Relaxed structures from a DFT study of interstitial H in amorphous In-Ta oxide (In:Ta = 5:1)

They can include metastable forms and reference structures, such as a clean host or a free molecule. Learned potentials proposed many of the starting structures, and made any amorphous part.

A periodic cell (HIn50O100Ta10, charge +1), relaxed in r2SCAN:
161
Lattice="12.7483 0 0 0 12.7483 0 0 0 12.7483" pbc="T T T"
O 6.359 9.079 0.023
In 1.986 6.452 0.07
In 6.439 11.171 0.146
O 4.761 6.627 0.184
O 12.475 0.796 0.251
O 12.721 6.64 0.291
O 7.815 6.746 0.485
O 0.247 9.519 0.541
O 3.911 10.636 0.508
In 4.283 8.631 0.592
O 1.669 2.579 0.651
In 8.518 8.814 0.756
O 10.916 11.419 1.073
In 0.24 11.683 1.081
Ta 12.403 2.444 1.257
In 4.789 4.672 1.319
O 2.594 5.109 1.525
O 8.128 10.817 1.468
O 4.713 2.562 1.617
O 2.564 7.858 1.624
O 10.467 8.188 1.617
O 3.356 0.04 1.707
In 11.321 6.134 1.846
In 5.97 1.009 2.082
O 10.769 2.029 2.127
In 8.943 3.135 2.105
O 12.678 4.326 2.082
In 9.469 12.511 2.058
O 8.037 1.218 2.21
O 6.971 4.212 2.166
O 5.657 11.681 2.201
In 2.833 1.924 2.345
O 1.616 10.932 2.413
O 4.838 9.295 2.546
O 9.556 5.256 2.567
In 7.398 6.34 2.57
In 0.941 8.857 2.608
Ta 3.611 10.996 2.609
O 0.638 1.533 2.826
O 5.276 6.152 2.925
O 7.98 8.423 2.877
Ta 1.555 4.858 3.127
O 0.117 6.895 3.178
In 6.711 10.135 3.265
O 3.191 3.745 3.424
In 3.825 7.512 3.475
In 10.006 9.033 3.526
O 10.073 11.16 3.688
O 2.772 9.335 3.909
In 6.56 3.658 4.128
O 5.888 1.651 4.229
O 12.093 9.169 4.194
O 2.316 6.142 4.279
O 4.044 11.659 4.291
O 8.729 3.241 4.415
O 1.053 3.54 4.5
O 7.556 11.466 4.617
O 2.585 1.332 4.691
In 9.58 5.262 4.744
O 7.488 5.742 4.696
Ta 0.559 1.325 4.796
O 11.7 5.336 4.826
O 10.18 7.345 4.823
O 0.226 12.302 4.886
O 9.312 0.657 5.024
O 5.802 9.338 5.076
O 11.512 2.263 5.217
Ta 12.213 7.232 5.22
In 3.253 3.314 5.504
Ta 9.558 11.522 5.505
In 6.889 0.422 5.566
O 5.245 4.247 5.621
O 1.107 8.27 5.732
O 8.973 9.633 5.697
In 3.856 9.69 5.745
O 4.159 7.419 5.822
In 0.269 10.335 5.777
Ta 9.751 2.307 5.926
In 3.64 0.082 6.039
In 5.997 6.42 6.026
In 0.041 4.108 6.193
In 2.338 6.6 6.417
O 2.323 11.079 6.355
O 9.912 4.148 6.63
In 6.986 10.079 6.559
O 11.096 11.293 6.565
O 0.896 1.811 6.657
O 0.238 6.16 6.734
O 5.499 11.95 6.718
O 7.675 2.01 6.842
O 2.239 4.526 6.894
O 11.464 8.092 6.872
O 4.162 2.029 6.987
In 9.432 8.058 7.004
O 8.292 11.953 6.992
O 7.228 7.883 7.104
In 6.022 3.21 7.386
O 10.242 1.513 7.623
O 6.094 5.276 7.894
O 4.388 9.809 7.969
O 0.257 9.909 7.966
O 12.379 3.75 8.204
O 9.27 6.412 8.283
In 12.353 1.689 8.361
In 1.862 11.252 8.394
O 3.535 12.566 8.444
O 2.089 7.074 8.53
In 8.509 0.576 8.608
In 10.58 4.88 8.554
In 12.742 7.856 8.578
O 9.757 9.399 8.745
O 6.935 10.356 8.746
In 11.338 10.994 8.753
O 0.209 12.501 8.79
In 7.297 6.67 8.884
Ta 5.228 11.491 8.86
In 3.343 1.913 8.995
In 1.396 4.964 9.02
O 6.411 0.241 9.134
In 3.567 8.355 9.344
O 5.597 2.883 9.397
O 3.165 3.994 9.501
O 12.229 5.961 9.484
O 9.577 11.767 9.637
O 5.093 7.023 9.888
O 2.417 9.986 9.898
O 1.383 2.002 9.98
Ta 8.384 9.918 9.98
In 5.04 4.817 10.096
O 11.262 1.557 10.285
O 8.305 1.889 10.303
O 7.669 8.198 10.323
O 10.073 4.184 10.453
O 12.544 8.475 10.58
O 4.838 11.312 10.633
O 7.082 5.458 10.693
In 6.153 1.492 10.858
O 11.981 11.273 10.922
In 0.283 0.467 10.972
O 3.884 1.426 11.038
O 1.389 4.965 11.301
O 7.863 11.174 11.328
Ta 9.859 2.273 11.391
In 0.996 9.981 11.351
In 12.01 5.164 11.488
H 3.733 7.17 11.48
O 2.994 7.819 11.478
In 2.61 3.187 11.644
In 6.347 7.228 11.728
O 9.674 9.405 11.745
In 8.742 5.26 11.921
In 10.1 11.575 11.859
O 4.461 4.146 12.005
O 1.638 11.928 12.014
In 3.666 12.467 12.25
O 10.435 6.298 12.316
In 11.42 8.285 12.347
O 9.623 0.771 12.475
O 11.603 3.283 12.451
O 5.885 0.422 12.621
O 8.862 3.374 12.74

A periodic cell (HIn50O100Ta10, charge +1), relaxed in HSE06:
161
Lattice="12.7483 0 0 0 12.7483 0 0 0 12.7483" pbc="T T T"
O 6.362 9.069 0.015
In 1.971 6.447 0.085
O 4.772 6.64 0.156
In 6.409 11.157 0.156
O 12.521 0.8 0.281
O 12.708 6.632 0.3
O 7.816 6.739 0.482
O 0.218 9.52 0.53
O 3.976 10.643 0.493
O 1.705 2.601 0.648
In 4.289 8.627 0.594
In 8.498 8.802 0.761
O 10.894 11.446 1.074
In 0.223 11.666 1.068
Ta 12.432 2.467 1.253
In 4.803 4.673 1.299
O 2.634 5.123 1.532
O 8.093 10.794 1.473
O 2.564 7.869 1.614
O 10.443 8.178 1.611
O 3.343 0.029 1.684
O 4.742 2.566 1.652
In 11.345 6.138 1.872
In 6.005 1.013 2.076
O 10.816 2.144 2.13
In 8.963 3.143 2.093
O 12.737 4.349 2.088
In 9.41 12.424 2.091
O 8.077 1.209 2.176
O 6.999 4.205 2.185
O 5.655 11.698 2.224
In 2.852 1.911 2.321
O 1.624 10.914 2.374
O 4.844 9.305 2.541
O 9.575 5.271 2.566
In 7.4 6.332 2.567
In 0.951 8.867 2.615
Ta 3.62 11.005 2.603
O 0.673 1.578 2.839
O 5.279 6.162 2.876
O 7.97 8.421 2.883
Ta 1.608 4.821 3.132
O 0.074 6.972 3.192
In 6.704 10.137 3.284
O 3.188 3.708 3.44
In 3.832 7.509 3.454
In 10.006 9.004 3.523
O 10.048 11.114 3.701
O 2.786 9.327 3.895
In 6.59 3.635 4.137
O 5.949 1.635 4.213
O 2.309 6.153 4.243
O 12.077 9.194 4.229
O 3.995 11.672 4.281
O 8.748 3.243 4.42
O 1.065 3.55 4.54
O 7.572 11.49 4.591
O 2.591 1.34 4.729
In 9.577 5.267 4.74
O 7.482 5.734 4.689
Ta 0.571 1.341 4.81
O 11.682 5.365 4.805
O 10.165 7.36 4.85
O 0.233 12.32 4.891
O 9.35 0.65 5.038
O 5.782 9.402 5.097
O 11.519 2.274 5.234
Ta 12.207 7.254 5.221
In 3.251 3.307 5.538
Ta 9.532 11.514 5.513
In 6.878 0.406 5.582
O 5.261 4.21 5.617
O 1.102 8.286 5.735
In 3.834 9.683 5.738
O 4.175 7.397 5.782
O 8.936 9.638 5.752
In 0.248 10.356 5.788
Ta 9.756 2.305 5.931
In 5.996 6.377 6.037
In 3.614 0.07 6.057
In 0.002 4.128 6.175
In 2.338 6.613 6.391
O 2.314 11.06 6.369
O 9.935 4.149 6.626
In 6.977 10.041 6.595
O 11.068 11.292 6.57
O 0.891 1.792 6.668
O 0.262 6.157 6.683
O 5.476 11.963 6.716
O 7.667 2.011 6.833
O 2.271 4.556 6.898
O 11.462 8.05 6.903
O 4.157 2.029 7.016
In 9.435 8.058 7.026
O 8.265 11.967 6.984
O 7.219 7.851 7.1
In 6.017 3.192 7.403
O 10.234 1.52 7.628
O 6.111 5.255 7.888
O 4.38 9.796 7.979
O 0.223 9.923 7.966
O 12.393 3.754 8.183
O 9.268 6.401 8.279
In 12.358 1.695 8.364
In 1.842 11.244 8.402
O 3.511 12.557 8.432
O 2.083 7.085 8.508
In 8.504 0.575 8.606
In 10.593 4.886 8.551
In 0 7.867 8.589
O 6.924 10.356 8.748
O 9.74 9.405 8.759
In 11.32 11.009 8.756
Ta 5.214 11.487 8.84
O 0.199 12.501 8.801
In 7.302 6.653 8.88
In 3.336 1.898 9.012
In 1.416 4.973 8.996
O 6.405 0.232 9.128
O 5.615 2.887 9.417
In 3.558 8.338 9.36
O 3.164 3.983 9.511
O 12.254 5.954 9.465
O 9.557 11.763 9.637
O 5.08 7 9.884
O 2.371 9.947 9.882
O 1.393 1.983 9.994
Ta 8.373 9.918 9.993
In 5.042 4.807 10.111
O 11.28 1.575 10.28
O 8.314 1.877 10.303
O 7.651 8.2 10.302
O 10.082 4.184 10.436
O 12.508 8.482 10.58
O 4.796 11.324 10.597
O 7.091 5.469 10.694
In 6.152 1.461 10.847
O 11.957 11.291 10.929
In 0.271 0.472 10.984
O 3.889 1.419 11.04
O 1.395 4.98 11.297
In 0.955 9.984 11.338
O 7.846 11.165 11.338
Ta 9.869 2.284 11.376
In 12.021 5.172 11.475
H 3.736 7.163 11.524
O 2.989 7.799 11.489
In 2.607 3.198 11.631
In 6.353 7.229 11.716
O 9.653 9.411 11.754
In 8.754 5.268 11.91
In 10.081 11.581 11.861
O 4.456 4.145 12.008
O 1.629 11.909 11.995
In 3.651 12.456 12.233
O 10.441 6.314 12.253
In 11.397 8.276 12.347
O 9.658 0.786 12.443
O 11.648 3.295 12.438
O 5.888 0.408 12.614
O 8.896 3.393 12.729

A periodic cell (HIn50O100Ta10, charge +1), relaxed in r2SCAN:
161
Lattice="12.7483 0 0 0 12.7483 0 0 0 12.7483" pbc="T T T"
O 8.855 3.355 0.006
O 4.598 6.617 0.036
O 6.333 9.032 0.016
O 0.067 6.649 0.25
In 6.37 11.138 0.163
O 12.462 0.789 0.272
O 7.789 6.707 0.47
In 4.197 8.661 0.495
O 4.026 10.701 0.507
O 0.198 9.501 0.588
O 1.674 2.563 0.686
In 8.495 8.794 0.748
O 10.882 11.391 1.069
In 0.212 11.651 1.081
Ta 12.402 2.434 1.271
In 4.729 4.641 1.403
O 2.557 5.148 1.506
O 8.101 10.791 1.455
O 10.455 8.167 1.592
O 3.361 0.046 1.731
O 4.714 2.539 1.686
O 2.584 7.862 1.658
In 11.348 6.129 1.801
In 9.441 12.492 2.041
In 5.977 1 2.108
O 10.766 2.035 2.136
In 8.946 3.131 2.122
O 12.665 4.325 2.096
O 8.04 1.215 2.242
O 6.978 4.192 2.208
O 5.677 11.689 2.246
In 2.829 1.917 2.398
O 1.643 10.913 2.387
O 4.846 9.297 2.502
O 9.567 5.261 2.561
In 7.419 6.314 2.573
In 0.958 8.846 2.598
Ta 3.636 10.997 2.623
O 0.626 1.553 2.859
O 5.284 6.181 2.855
O 7.983 8.402 2.868
Ta 1.547 4.904 3.108
O 0.132 6.869 3.169
In 6.716 10.119 3.272
O 3.211 3.794 3.408
In 3.841 7.54 3.453
In 10.016 9.029 3.493
O 10.081 11.153 3.676
O 2.808 9.356 3.934
In 6.588 3.638 4.173
O 12.1 9.16 4.165
O 5.886 1.649 4.272
O 2.333 6.163 4.283
O 4.063 11.671 4.299
O 8.752 3.248 4.433
O 1.095 3.567 4.519
O 7.566 11.481 4.601
O 2.595 1.353 4.686
In 9.6 5.26 4.738
O 7.502 5.748 4.706
Ta 0.56 1.334 4.826
O 11.71 5.334 4.837
O 10.189 7.346 4.807
O 0.208 12.313 4.9
O 9.35 0.669 5.04
O 5.828 9.302 5.091
Ta 12.225 7.229 5.202
O 11.538 2.289 5.278
In 3.262 3.353 5.494
Ta 9.566 11.53 5.486
In 6.882 0.409 5.595
O 5.27 4.284 5.652
O 1.11 8.27 5.703
O 8.96 9.638 5.669
O 4.174 7.424 5.842
In 3.876 9.694 5.777
In 0.246 10.326 5.767
In 3.652 0.099 6.026
Ta 9.751 2.315 5.96
In 6.029 6.474 6.021
In 0.067 4.125 6.198
O 2.319 11.091 6.319
In 2.34 6.637 6.424
In 7.006 10.079 6.565
O 11.071 11.269 6.578
O 0.944 1.771 6.691
O 9.911 4.158 6.655
O 0.231 6.177 6.749
O 5.485 11.892 6.705
O 7.669 2.034 6.841
O 11.481 8.127 6.836
O 2.265 4.563 6.919
O 4.168 2.059 6.988
In 9.461 8.078 6.958
O 8.282 11.957 6.977
O 7.296 7.849 7.138
In 6.009 3.241 7.41
O 10.227 1.524 7.659
O 6.088 5.368 7.94
O 0.248 9.902 7.938
O 4.36 9.759 8.033
O 12.436 3.734 8.207
O 9.456 6.441 8.289
In 1.783 11.34 8.317
In 12.343 1.684 8.377
O 3.532 12.574 8.397
In 8.502 0.541 8.615
In 10.648 4.822 8.586
O 2.049 7.111 8.553
In 12.698 7.839 8.572
O 6.92 10.35 8.732
O 9.713 9.354 8.757
In 11.331 10.921 8.808
O 0.124 12.496 8.797
In 7.528 6.556 8.881
H 5.045 6.674 8.859
Ta 5.185 11.452 8.858
In 3.311 1.88 8.981
In 1.457 4.981 9.028
O 6.396 0.209 9.102
O 5.686 2.87 9.422
O 3.202 3.941 9.516
O 12.268 5.928 9.526
In 3.35 8.466 9.53
O 9.54 11.713 9.643
O 4.796 6.89 9.781
O 2.368 10.226 9.868
O 1.378 1.941 10.017
Ta 8.334 9.879 9.985
O 11.26 1.559 10.305
O 8.309 1.832 10.317
In 5.052 4.673 10.263
O 7.524 8.155 10.273
O 10.002 4.164 10.449
O 12.495 8.543 10.537
O 4.844 11.307 10.639
O 7.046 5.469 10.704
In 6.169 1.403 10.85
In 0.255 0.391 10.99
O 3.895 1.406 11.014
O 11.956 11.242 10.96
O 1.476 4.964 11.279
O 7.819 11.126 11.335
Ta 9.852 2.251 11.403
In 1.134 9.852 11.447
In 12.098 5.168 11.536
O 2.733 8.269 11.598
In 2.579 3.128 11.659
O 9.625 9.34 11.718
In 6.298 7.196 11.756
In 8.758 5.24 11.949
In 10.067 11.538 11.856
O 4.452 4.032 12.115
O 1.62 11.889 12.082
O 10.473 6.26 12.348
In 11.429 8.278 12.327
In 3.633 12.497 12.273
O 9.611 0.746 12.485
O 11.621 3.292 12.453
O 5.883 0.412 12.641
In 2.153 6.52 12.694

A periodic cell (HIn50O100Ta10, charge +1), relaxed in HSE06:
161
Lattice="12.7483 0 0 0 12.7483 0 0 0 12.7483" pbc="T T T"
O 4.606 6.645 0.003
O 6.344 9.035 0.022
In 6.365 11.137 0.18
O 12.513 0.792 0.293
O 0.072 6.65 0.255
O 7.81 6.704 0.475
In 4.201 8.668 0.481
O 4.053 10.705 0.495
O 0.186 9.499 0.576
O 1.704 2.587 0.691
In 8.492 8.792 0.761
O 10.874 11.417 1.064
In 0.209 11.634 1.058
Ta 12.429 2.455 1.262
In 4.726 4.621 1.415
O 2.586 5.17 1.519
O 8.081 10.778 1.467
O 2.59 7.879 1.643
O 10.448 8.163 1.593
O 3.334 0.034 1.709
O 4.735 2.53 1.73
In 11.366 6.129 1.809
In 6.012 1 2.11
O 10.805 2.129 2.127
In 8.963 3.135 2.11
O 12.705 4.347 2.095
In 9.404 12.421 2.068
O 8.078 1.204 2.207
O 7.004 4.179 2.234
O 5.669 11.702 2.257
In 2.838 1.903 2.393
O 1.641 10.893 2.361
O 4.849 9.309 2.495
O 9.583 5.274 2.564
In 7.424 6.302 2.573
In 0.964 8.842 2.6
Ta 3.633 11.002 2.614
O 5.29 6.185 2.807
O 0.649 1.594 2.872
O 7.976 8.402 2.874
Ta 1.577 4.895 3.113
O 0.118 6.897 3.181
In 6.706 10.123 3.287
O 3.196 3.773 3.419
In 3.851 7.54 3.422
In 10.015 9 3.498
O 10.063 11.11 3.687
O 2.82 9.347 3.919
In 6.62 3.611 4.188
O 12.093 9.164 4.186
O 5.943 1.63 4.259
O 2.348 6.18 4.254
O 4.014 11.687 4.283
O 8.769 3.249 4.441
O 1.099 3.59 4.551
O 7.582 11.501 4.576
O 2.596 1.369 4.717
In 9.596 5.264 4.735
O 7.498 5.745 4.7
Ta 0.562 1.352 4.835
O 11.685 5.354 4.835
O 10.18 7.36 4.833
O 0.219 12.334 4.908
O 9.375 0.661 5.057
O 5.809 9.371 5.107
Ta 12.219 7.24 5.21
O 11.535 2.293 5.287
In 3.259 3.353 5.519
Ta 9.539 11.521 5.489
In 6.875 0.394 5.609
O 5.287 4.243 5.649
O 1.101 8.284 5.711
O 8.93 9.639 5.724
O 4.196 7.412 5.812
In 3.857 9.69 5.763
In 0.233 10.343 5.763
In 3.628 0.092 6.036
Ta 9.751 2.314 5.971
In 6.03 6.433 6.031
In 0.031 4.136 6.189
O 2.313 11.075 6.329
In 2.349 6.647 6.395
In 6.997 10.046 6.601
O 11.045 11.267 6.57
O 0.928 1.775 6.695
O 9.929 4.152 6.659
O 0.275 6.164 6.693
O 5.462 11.918 6.705
O 7.658 2.037 6.836
O 2.311 4.591 6.932
O 11.475 8.054 6.881
O 4.158 2.062 7.019
In 9.458 8.075 6.989
O 8.255 11.963 6.972
O 7.283 7.831 7.134
In 5.999 3.227 7.433
O 10.218 1.523 7.663
O 6.099 5.354 7.924
O 0.202 9.918 7.926
O 4.366 9.756 8.03
O 12.439 3.744 8.195
O 9.418 6.421 8.292
In 1.757 11.333 8.316
In 12.34 1.696 8.379
O 3.501 12.567 8.388
O 2.043 7.12 8.533
In 8.492 0.539 8.612
In 10.651 4.838 8.589
In 12.714 7.858 8.591
O 6.91 10.353 8.743
H 5.009 6.595 8.823
O 9.697 9.355 8.776
In 11.31 10.944 8.804
Ta 5.168 11.455 8.836
O 0.115 12.505 8.794
In 7.499 6.561 8.885
In 3.29 1.864 8.997
In 1.481 4.992 9.006
O 6.387 0.206 9.1
O 5.723 2.894 9.455
O 3.203 3.924 9.537
O 12.286 5.927 9.512
In 3.361 8.443 9.52
O 9.518 11.707 9.637
O 4.778 6.843 9.737
O 2.32 10.161 9.82
O 1.38 1.925 10.032
Ta 8.325 9.882 9.998
O 11.274 1.576 10.299
O 8.318 1.816 10.318
In 5.05 4.664 10.305
O 7.502 8.164 10.269
O 9.998 4.165 10.434
O 12.484 8.542 10.55
O 4.79 11.321 10.6
O 7.047 5.486 10.717
In 6.166 1.382 10.84
In 0.24 0.39 10.994
O 3.897 1.405 11.018
O 11.93 11.261 10.951
O 1.493 4.987 11.271
O 7.813 11.121 11.349
Ta 9.858 2.261 11.385
In 1.138 9.83 11.442
In 12.125 5.185 11.53
O 2.736 8.267 11.589
In 2.571 3.137 11.653
O 9.612 9.343 11.732
In 6.323 7.199 11.779
In 8.777 5.246 11.936
In 10.059 11.547 11.854
O 1.616 11.863 12.048
O 4.433 4.039 12.143
O 10.49 6.261 12.326
In 11.419 8.276 12.331
In 3.622 12.489 12.26
O 11.67 3.308 12.436
O 9.645 0.76 12.456
O 5.886 0.402 12.631
O 8.885 3.371 12.745
In 2.158 6.526 12.7

A periodic cell (HIn50O100Ta10, charge -1), relaxed in r2SCAN:
161
Lattice="12.7483 0 0 0 12.7483 0 0 0 12.7483" pbc="T T T"
In 6.438 11.139 0.002
O 0.026 1.034 0.283
O 0.087 6.681 0.275
O 7.729 6.761 0.434
In 4.239 8.572 0.461
O 3.701 10.576 0.486
O 0.254 9.656 0.613
In 8.528 8.767 0.705
H 2.135 2.856 0.931
In 5.006 4.568 0.85
O 10.921 11.657 1.235
In 0.253 11.863 1.163
Ta 12.32 2.535 1.426
O 2.831 5.014 1.446
O 8.155 10.784 1.363
O 2.573 7.797 1.608
O 10.485 8.241 1.573
O 3.424 0.027 1.656
O 4.863 2.63 1.787
O 1.724 2.673 1.831
In 11.362 6.167 1.822
In 6.084 0.885 1.972
In 8.833 3.219 2.137
O 6.962 4.237 2.097
O 0.01 4.431 2.087
O 5.653 11.553 2.053
O 8.09 1.225 2.176
O 10.706 2.319 2.219
In 9.306 12.34 2.392
O 9.513 5.373 2.498
O 4.876 9.175 2.457
O 1.637 11.004 2.459
In 7.399 6.337 2.561
In 0.957 8.926 2.578
Ta 3.629 10.89 2.553
O 5.258 5.99 2.84
O 8.004 8.438 2.822
O 0.113 1.114 2.942
In 3.293 1.636 2.858
Ta 1.789 4.592 2.988
O 12.727 7.138 3.147
In 6.721 10.105 3.231
In 3.819 7.41 3.362
In 10.058 8.987 3.491
In 5.616 3.732 3.654
O 3.4 3.601 3.756
O 2.829 9.314 3.831
O 10.173 11.03 3.811
O 5.647 1.535 4.092
O 2.273 6.019 4.103
O 4.081 11.688 4.18
O 7.703 11.706 4.193
O 12.116 9.226 4.282
O 8.859 3.275 4.393
O 1.027 3.431 4.463
O 11.597 5.395 4.571
O 2.447 1.123 4.696
In 9.51 5.314 4.708
O 7.559 6.008 4.656
Ta 0.409 1.183 4.8
O 10.19 7.428 4.899
O 9.524 0.622 4.958
O 5.811 9.475 5.044
Ta 12.258 7.229 5.123
O 0.146 12.211 5.222
O 11.515 2.204 5.311
In 6.803 0.367 5.419
O 5.319 4.342 5.571
Ta 9.545 11.496 5.593
O 4.202 7.391 5.663
O 1.203 8.235 5.688
In 3.842 9.591 5.725
In 2.805 3.147 5.788
O 8.784 9.688 5.754
Ta 9.617 2.289 5.886
In 0.242 10.229 5.897
In 12.419 4.063 5.985
In 6.044 6.372 6.005
In 3.668 12.715 6.022
In 2.387 6.58 6.338
O 0.349 5.991 6.428
O 2.386 10.996 6.375
O 1.013 1.928 6.643
O 10.104 4.157 6.567
O 7.679 1.986 6.657
In 6.841 9.976 6.72
O 10.978 11.191 6.713
O 5.536 11.934 6.678
O 4.147 1.942 6.865
O 11.6 8.03 6.891
O 8.182 12.051 6.872
In 9.534 8.132 6.955
In 6.035 3.219 7.15
O 2.598 4.672 7.123
O 7.226 7.881 7.093
O 10.186 1.578 7.653
O 6.221 5.244 7.874
O 4.597 9.762 7.97
O 0.279 9.963 8.014
O 12.465 3.845 8.123
O 9.329 6.424 8.13
In 12.404 1.779 8.33
In 1.853 11.339 8.401
In 10.661 4.94 8.528
O 2.089 7.153 8.482
O 3.615 12.521 8.459
In 8.484 0.6 8.612
In 0.045 7.955 8.674
In 7.403 6.717 8.827
O 9.876 9.348 8.803
O 7.033 10.422 8.797
O 0.183 12.549 8.762
In 3.491 1.913 8.946
In 11.384 11.034 8.908
In 1.479 5.012 8.963
Ta 5.271 11.5 8.961
O 5.595 2.798 9.112
O 6.428 0.237 9.214
O 12.254 6.066 9.443
In 3.58 8.344 9.462
O 9.531 11.777 9.539
O 3.252 3.995 9.663
O 1.457 1.951 9.834
O 5.126 6.988 9.785
O 2.539 10.097 9.826
In 5.219 4.765 9.904
Ta 8.498 9.951 9.995
O 11.355 1.721 10.272
O 8.337 1.995 10.281
O 7.706 8.249 10.298
O 10.182 4.308 10.461
O 7.232 5.544 10.581
O 12.655 8.704 10.626
O 4.986 11.193 10.749
O 4.004 1.323 10.921
In 0.277 0.495 10.965
In 6.165 1.786 10.95
O 11.869 11.443 11.016
O 1.392 5.064 11.182
Ta 9.901 2.37 11.368
O 7.977 11.214 11.355
In 2.515 3.078 11.523
In 12.05 5.242 11.48
In 6.301 7.223 11.597
O 2.841 8.159 11.579
In 1.433 9.845 11.568
O 5.482 3.705 11.752
O 9.733 9.425 11.756
In 8.789 5.335 11.925
O 1.652 11.943 11.981
In 10.066 11.62 12.051
In 3.684 12.489 12.24
O 10.486 6.389 12.339
O 9.735 0.885 12.417
In 11.536 8.377 12.357
O 5.926 0.434 12.61
O 11.655 3.366 12.553
O 8.9 3.451 12.728
In 2.151 6.442 12.686
O 4.655 6.455 12.687
O 6.28 9.045 12.678

A periodic cell (HIn50O100Ta10, charge -1), relaxed in HSE06:
161
Lattice="12.7483 0 0 0 12.7483 0 0 0 12.7483" pbc="T T T"
In 6.415 11.128 0.034
O 0.053 0.992 0.309
O 0.079 6.649 0.284
O 7.741 6.761 0.429
In 4.244 8.574 0.442
O 3.821 10.604 0.466
O 0.246 9.614 0.576
In 8.507 8.771 0.713
In 5.002 4.568 0.848
H 2.175 2.853 0.947
In 0.235 11.785 1.08
O 10.904 11.636 1.247
Ta 12.353 2.515 1.432
O 2.832 5.013 1.443
O 8.14 10.781 1.382
O 10.468 8.222 1.549
O 2.586 7.796 1.579
O 3.448 0.026 1.651
O 4.875 2.635 1.801
O 1.768 2.657 1.835
In 11.387 6.148 1.84
In 6.109 0.892 1.97
In 8.853 3.217 2.143
O 6.981 4.223 2.123
O 0.042 4.404 2.122
O 5.671 11.57 2.105
O 8.114 1.21 2.178
O 10.723 2.334 2.168
O 4.878 9.184 2.441
O 1.657 10.98 2.366
In 9.302 12.312 2.425
O 9.527 5.389 2.486
Ta 3.648 10.9 2.53
In 7.404 6.33 2.552
In 0.979 8.922 2.55
O 5.264 5.982 2.812
O 7.997 8.444 2.827
In 3.319 1.617 2.873
O 0.12 1.208 2.995
Ta 1.826 4.559 2.994
O 12.694 7.198 3.139
In 3.829 7.399 3.323
In 6.723 10.108 3.265
In 10.088 8.98 3.446
In 5.62 3.709 3.651
O 3.404 3.585 3.784
O 2.817 9.296 3.775
O 10.09 10.987 3.857
O 5.65 1.52 4.077
O 2.263 6.031 4.053
O 4.023 11.665 4.185
O 12.116 9.255 4.289
O 7.679 11.707 4.259
O 8.95 3.29 4.371
O 1.036 3.455 4.525
O 11.568 5.465 4.54
O 7.554 6.018 4.642
O 2.461 1.126 4.697
In 9.497 5.339 4.7
Ta 0.42 1.193 4.842
O 10.169 7.49 4.917
O 9.567 0.627 4.953
O 5.752 9.496 5.041
Ta 12.242 7.282 5.117
O 0.144 12.212 5.205
O 11.549 2.204 5.394
In 6.78 0.383 5.45
O 5.36 4.328 5.559
O 4.191 7.382 5.627
Ta 9.467 11.494 5.647
O 1.197 8.268 5.686
In 3.77 9.589 5.654
In 2.775 3.131 5.826
Ta 9.604 2.274 5.887
In 12.359 4.118 5.943
O 8.677 9.732 5.932
In 0.191 10.258 5.914
In 6.025 6.33 5.998
In 3.651 12.713 6.037
In 2.37 6.593 6.299
O 0.342 6.021 6.381
O 2.383 10.992 6.389
O 10.115 4.181 6.549
O 7.661 2.07 6.569
O 1.084 1.833 6.684
O 10.938 11.189 6.72
O 5.524 11.965 6.693
In 6.698 9.839 6.787
O 4.142 1.951 6.884
O 11.595 8.04 6.898
O 8.211 12.212 6.906
In 9.536 8.152 6.987
O 2.6 4.705 7.1
O 7.178 7.797 7.094
In 6.016 3.218 7.167
O 10.159 1.633 7.676
O 6.199 5.225 7.89
O 4.648 9.754 7.969
O 0.253 9.976 8.018
O 12.492 3.844 8.071
O 9.345 6.432 8.133
In 12.436 1.789 8.329
In 1.84 11.343 8.403
In 10.674 4.929 8.512
O 2.09 7.164 8.455
O 3.604 12.517 8.458
In 8.524 0.616 8.679
In 0.054 7.955 8.661
In 7.419 6.667 8.824
O 9.873 9.352 8.837
O 7.056 10.458 8.784
O 0.169 12.542 8.777
In 1.492 5.03 8.934
In 11.372 11.037 8.923
Ta 5.294 11.537 8.945
In 3.493 1.901 8.967
O 5.591 2.797 9.128
O 6.45 0.258 9.235
O 12.266 6.054 9.407
In 3.593 8.329 9.446
O 3.24 3.982 9.646
O 9.534 11.769 9.582
O 1.46 1.92 9.84
O 5.102 6.96 9.81
O 2.508 10.044 9.776
In 5.205 4.752 9.917
Ta 8.485 9.946 10.008
O 11.377 1.73 10.264
O 8.354 2.007 10.319
O 7.673 8.252 10.254
O 10.204 4.302 10.442
O 7.245 5.548 10.59
O 12.629 8.677 10.615
O 4.963 11.212 10.705
O 4.021 1.313 10.927
In 0.269 0.489 10.971
In 6.16 1.787 10.966
O 11.858 11.446 11.042
O 1.398 5.114 11.146
Ta 9.938 2.383 11.379
O 7.957 11.187 11.379
In 2.475 3.093 11.516
In 12.064 5.235 11.46
In 1.411 9.808 11.517
In 6.31 7.215 11.591
O 2.84 8.163 11.579
O 5.51 3.715 11.761
O 9.711 9.414 11.765
In 8.804 5.337 11.923
O 1.659 11.896 11.946
In 10.046 11.611 12.06
In 3.676 12.492 12.227
O 10.5 6.386 12.285
In 11.511 8.346 12.342
O 9.781 0.882 12.39
O 11.715 3.357 12.539
O 5.94 0.424 12.622
O 8.951 3.469 12.735
In 2.143 6.441 12.683
O 4.675 6.462 12.693
O 6.286 9.036 12.664
